{"compound": "Pb3ZnSTe3", "space_group": "R3m, rhombohedral", "method": "r2SCAN0", "computed direct gap Eg,dir [eV]": 2.451}
{"compound": "Hf2ZrS4Se2", "space_group": "Cm, monoclinic", "method": "HSE06+D3", "computed band gap Eg [eV]": 1.57}